Simulation summary

r²SCAN+rVV10 gives the band of the rock of CH3 bonded to C (mixed with the O-C stretch of CH3 bonded to O; C-C stretch of CH2 bonded to C and Si; the higher in wavenumber of 2 such; one mode per cell) at the reacting site after the step O-H* + Si(nPr)(OMe)3 → O-Si(nPr)(OMe)2* + MeOH on amorphous SiO₂ surface with 4.1 OH groups per nm² (1.5 nm² cell) (remark: one small patch, and a learned potential made the glass; the product may have lower forms) a participation of the named motion in the band of 24 %.